Calculated properties

RPBE//r2SCAN+rVV10 predicts that the removal of one surface atom as WOF4(g) on W(110), with half a layer of O in threefold hollows (2×1), after adsorbing 10.6 F per nm² (1.13 nm² cell) (remark: not checked against measurements; a rebuilt layer, which a real surface needn't reach; an upper bound) has an energy of removal at the most favourable site found, using surface ligands where any are needed of -0.38 eV.
LDA on r2SCAN+rVV10 geometries gives a substrate-free ZrO2 film 6 cation layers thick, cut parallel to the (-111) plane of the monoclinic P21/c crystal (2 H2O per face per 44 Å² cell, 1 Sr_Zr and 1 O vacancy, second-layer cation dopants) (remark: the same calculation in r2SCAN+rVV10 missed its lab check) an E_seg relative to the middle of the film (negative means favorable) of -0.334 eV per Sr.
r2SCAN on r2SCAN+rVV10 geometries gives a Mo atom (in Cl2MoO2; bonded to 2 O and 2 Cl, and to 2 F of the surface) of reacted MoO2Cl2 (turned into Cl2FMoO2 (with F from the slab, on F and Ga)) on GaN(10-10), with one F on each top Ga and one H on each top N (coverage 1.01 per nm²) (remark: other products may be lower; less sure, as electrons probably drifted into a level that the hole pulls down) a QTAIM charge of Mo in the presence of the core hole, including the hole's charge of 2.35 e and a gain in QTAIM electron population of the adsorbate due to the core hole (exaggerates the charge transfer) of 0.43.
rev-vdW-DF2 predicts that InMe3 adsorbed on Cu(100), with half a layer of Cl in fourfold hollows (c(2×2)) (adsorbed without dissociation, 0.99/nm²) (remark: not checked against measurements) has an adsorbate binding energy E_b (more negative = stronger binding) of -0.45 eV.
r2SCAN+rVV10 predicts that charge-compensated La-doped HfO2, space group Pbcn (No. 60), 6.25% cation-site doping, 1.56% of O sites vacant (coherent with the (001) plane of the polar phase at -1% biaxial strain, in its own most stable orientation, one SQS supercell (Hf30La2O63)) has an average AIM (Bader) charge of La of 2.16 e, an average AIM (Bader) charge of Hf of 2.73 e and an average AIM (Bader) charge of O of -1.37 e.
r2SCAN+rVV10 predicts that a surface Ga atom (bonded to 3 As, and to N of the adsorbate; 0.4 Å below the adsorbate-free surface's top heavy atom) beside intact adsorbed N2H4 on GaAs(110) (clean surface) (at a coverage of 0.74/nm²) has a length of the shortest gallium–arsenic bond of 2.44 angstrom, a longest Ga-As bond distance of 2.46 angstrom and a length of the Ga-N bond to the adsorbed species of 2.10 angstrom.
transition-state theory on r2SCAN+rVV10 gives the reaction Si-O + H2S → Si-SH + H-O of one molecule with one Si-O bond in PSG with a 1:8 P:Si atomic ratio (modeled as Si32P4O74) (single site chosen for a low-energy product: bond length 1.63 Å, Si under attack with 4 O neighbors, departing O with 2 Si neighbors and a bond angle of 137°) (remark: not checked against measurements; the glass is a bond-switching model; may be several orders of magnitude too high; no tunnelling or back reaction) a log₁₀ k (k in s⁻¹, from the reactant complex, 25 °C) of -42.8 and a log10 per-bond rate (s⁻¹, equilibrated with 1 bar of gas, 25 °C) of -42.9.
r2SCAN predicts that an O atom (neighbours Ga at 1.81 Å (which has 4 O), Ga at 1.84 Å (4 O), Zn at 2.11 Å (4 O); 3.52 Å from the defect) at an O vacancy (charge +2; the missing O was bonded to 2 Ga and 1 Zn; nearest metals Zn at 2.5 Å, Ga at 2.9 Å, Ga at 2.9 Å, Zn at 2.9 Å and Ga at 3.1 Å) in amorphous GaZnO_x (Ga/Zn = 1/1) (remark: such values missed their lab check; a learned potential made the glass; includes a lasting rearrangement of the glass) has a ¹⁷O QCC (C_Q) of 4.48 MHz and an asymmetry parameter η of the electric field gradient tensor of 0.59.
PBE0-D3(BJ) on r2SCAN+rVV10 geometries predicts that the reaction Si-O + HCl → Si-Cl + H-O of one molecule with one Si-O bond in vitreous MgSiO3 (local environment of one typical 1.6 Å bond: 4 O around the attacked Si, 1 Si and 2 Mg around the leaving O, whose remaining bonds make 103° and 137° with that bond) (remark: a learned potential made the glass; the molecule splits at another bond first) has a computed Γ-point band gap of the product supercell of 6.47 eV.
r2SCAN gives a Zn atom (bonded to 4 O; 3.87 Å from the defect) at interstitial H (charge +1; as a hydroxyl; nearest metals Ga at 2.4 Å, Zn at 2.5 Å, Ga at 2.5 Å, Ga at 2.6 Å and Zn at 3.3 Å) in amorphous GaZnO_x (Ga/Zn = 2/1) (remark: not checked against measurements; a learned potential made the glass; without the cell's charged background, about 0.2 eV higher per unit of positive charge; with the core hole its sign may differ) an initial-state chemical shift of the Zn 1s binding energy from its mean in the defect-free film of -0.12 eV and a ΔE_B(Zn 1s, initial state) with respect to the same site in the defect-free cell of 0.05 eV.
r2SCAN+rVV10 gives the reaction B(CH3)3(g) → B(CH3)2* + CH3* (dissociative adsorption) at the two atoms of one dimer (bare C and bare C) on otherwise H-saturated diamond(001)-2×1 slab (lateral cell area of 1.01 nm²) (remark: this method missed its lab check on barriers) a forward reaction barrier from the adsorbed state of 0.62 eV, a ΔE‡ measured from the infinitely separated reactants of 0.24 eV, a reverse barrier of 2.57 eV and an energetic span of the reaction path (largest rise from any state to a later one) of 0.62 eV.
r2SCAN+rVV10 gives the band of the umbrella of CH3 bonded to Si (2 modes per cell) at the reacting site before the step O-H* + SiMe3(NMe2) → O-SiMe3* + HNMe2 on trimethylsilylated α-cristobalite SiO2(101) (2.4 OSiMe3/nm², 2.4 OH/nm²) (A_cell = 1.6 nm²) (remark: not checked against measurements; one of several forms of this termination) an integrated IR absorption intensity per cell, polarised along the surface normal of 1.7 km/mol.
r2SCAN gives S trapped at a vacancy of C in TiC in Fm-3m (S next to 6 Ti, including the vacancy's formation, S taken from H2S with release of H2, removed C referred to the pure element) (remark: not checked against measurements) an E_sol (no ZPE) of -0.07 eV and a heat of solution with zero-point correction of -0.13 eV.
r2SCAN+rVV10 gives the reaction O(surface) + F2(g) → 2 F(surface) + 1/2 O2(g) on clean rutile SnO2(110) surface after O → 2 F exchange at 7.0 O sites per nm² (A = 1.29 nm² per surface cell) (remark: not checked against measurements; a rebuilt layer, which a real surface needn't reach; sensitive to the slab's thickness) a mean reaction energy between zero coverage and this coverage of -4.49 eV.
r2SCAN+rVV10 gives AlN with dual cation substitution by Zn (8.33%) and Zr (8.33%) in the layered-hexagonal (h-BN-type) phase, layers held planar (epitaxial constraint: wurtzite-phase (0001), biaxial strain 0%, single quasirandom configuration, Al40Zn4Zr4N48) a volume per cation site of 19.71 Å3, a ratio of lattice constants c/a of 1.436 and a mean in-plane stress (tensile positive) of -27.8 GPa.
r2SCAN+rVV10 gives a gain peak (mostly the O-H stretch of hydrogen-bonded OH bonded to Hf) in the infrared difference spectrum (after less before, reacting groups only, field normal to the surface, 20 cm-1 line width) of the step O-H* + O-Hf(OH)3* → (O)2Hf(OH)2* + H2O (earlier: HfCl4 binds at O-H and loses Cl as HCl, then H2O replaces the grafted group's Cl with OH, releasing HCl (three times)) on hydroxylated α-Al2O3(0001), with 15.3 bridging OH per nm² (1.4 nm² cell) (remark: not checked against measurements; the product may have lower forms) a gain in integrated IR intensity per cell, taken as that of one line of matching height of 17 km/mol.
PBEsol gives the band of the Si-O stretch of O bonded to three Hf and Si (one mode per cell) at the reacting site after the step O-H* + SiCl4 → O-SiCl3* + HCl on hydroxylated monoclinic HfO2(-111), with 2.3 terminal OH and 2.3 bridging OH per nm² (1.3 nm² cell) (remark: not checked against measurements; the product may have lower forms; rough, from few k-points) an infrared band strength per cell, summed over the two in-plane axes of 140 km/mol.
HSE06 predicts that In on P's site in zinc-blende InP in F-43m (charge 0, spin 1, about C3v symmetry, nucleus: In with 4 P at 2.54 to 2.56 Å, 6.56 Å from the atom with the most spin, mean of 3 alike) (remark: the isotropic part lacks core polarization) has a smallest-magnitude principal value of the ¹¹⁵In hyperfine tensor of 13.0 MHz, an intermediate-magnitude principal value of the ¹¹⁵In hyperfine tensor of 13.3 MHz and an A(¹¹⁵In) principal value (largest in magnitude) of 19.4 MHz.
LAK on r2SCAN geometries predicts that an O atom (bonded to 3 In and 1 Zn; 2.88 Å from the defect) at an O vacancy holding one H (charge -1; as H on metal; the missing O was bonded to 3 In and 1 Ga; nearest metals Ga at 1.6 Å, In at 1.8 Å, In at 2.3 Å, In at 2.7 Å and In at 3.4 Å) in amorphous In-Ga-Zn oxide (In:Ga:Zn = 3:1:1) (remark: such values missed their lab check; a learned potential made the glass; metals trap two of the electrons, and in HSE06 such forms are almost never as stable as charge +1) has a ¹⁷O QCC (C_Q) of 2.58 MHz.
DD-PBE0 on HSE06 geometries predicts that Hf on Al's site next to Zn on Al's site in wurtzite AlN in P63mc (charge +1, spin 1/2, about Cs symmetry, nucleus: Al with 4 N at 1.87 to 1.90 Å, 1.9 Å from the atom with the most spin) has a quadrupole coupling constant C_Q(²⁷Al) of 4.75 MHz and a ∫(ρ↑ − ρ↓) dV over the atom's Voronoi cell of -0.002 electrons.
r2SCAN predicts that an In atom (bonded to 5 O; to 6 O without the defect; 2.39 Å from the defect) at an O vacancy holding one H (charge -1; as H on metal; the missing O was bonded to 2 In and 2 Zn; nearest metals Zn at 1.7 Å, Zn at 2.0 Å, In at 2.3 Å, In at 2.4 Å and Ga at 3.5 Å) in amorphous mixed oxide of indium, gallium and zinc in the atomic proportions 5:1:3 (remark: not checked against measurements; a learned potential made the glass; it may ionize in a larger cell; metals trap two of the electrons, and in HSE06 such forms are almost never as stable as charge +1; without the cell's charged background, about 0.2 eV higher per unit of positive charge; with the core hole its sign may differ) has an initial-state chemical shift of the In 1s binding energy from its mean in the defect-free film of 0.45 eV and a ΔE_B(In 1s, initial state) with respect to the same site in the defect-free cell of 0.32 eV.
ωB97M-V//ωB97X-D3(BJ) gives gaseous Cr(CO)5(SMe2) (name: pentacarbonyl(dimethyl sulfide)chromium) a contribution of carbon 2p atomic orbitals to the molecular orbital holding the excess electron in the dissociated anion of 40 %, a contribution of chromium 3d atomic orbitals to the molecular orbital holding the excess electron in the dissociated anion of 30 %, a contribution of oxygen 2p atomic orbitals to the molecular orbital holding the excess electron in the dissociated anion of 18 %, an excess-electron MO character beyond the occupied free-atom AO shells in the dissociated anion of 6 % and an RMS orbital radius r_rms of the additional electron in the fragmented negative ion of 2.0 angstrom.
r2SCAN gives Pca2₁ ZrO2 with 3.12% Zn on cation sites, compensated by vacancies on 1.56% of O sites ((001) film with ε_xx = ε_yy = +2% in the film plane, one quasirandom Zr31ZnO63 supercell, monodomain, index 1 for the long axis, index 3 for the polarization direction relative to fluorite) (remark: not checked against measurements) an elastic stiffness C11 of 206 GPa, an elastic stiffness C22 of 343 GPa, an elastic stiffness C33 of 344 GPa, an elastic stiffness C23 of 107 GPa, an elastic stiffness C13 of 61 GPa and an elastic stiffness C12 of 56 GPa.
r2SCAN+rVV10 on rescaled PBEsol geometries gives the S adatom on the (0001) surface of Ru (ruthenium) in P63/mmc (unreconstructed vicinal (01-19), alternating A and B steps, mean terrace width 10.5 Å, S at the A step (close-packed, square microfacet), one per 8.1 Å of step, bonded to 2 step-foot, 2 step-edge and 1 terrace Ru) (remark: not checked against measurements) a relative energy ΔE with respect to the most favorable terrace site of -0.28 eV.